Simulation summary

Crystal, Symmetry, System, Method, Remark, Magnetic moment [μ_B/atom]
MgVCo2, P4/mmm, -, GGA-PBEsol, -, 0.2
Fe5AlSi4, P4/mmm, "(101) facet, film thickness 10.8 Å", GGA-PBEsol, -, 0.2
Cs2PuO2Cl4, C2/m, "(001) facet, film thickness 11.8 Å", HSE, -, 0.2
MnNiS4, C2/m, -, r2SCAN+rVV10, -, 0.5
Mn3Cu4Ge2, P-62m, "(10-10) surface, 17.9 Å film", r²SCAN, -, 1.2
Co2AgAl4, R-3m, -, PBEsol+SOC, -, 0.2
Sc8CoAu5Cu2, I4/mmm, -, GGA-PBEsol, -, 0.0
Ti2MoMn3, P4/mmm, "(110) facet, film thickness 6.2 Å", r²SCAN, doubtful, 0.8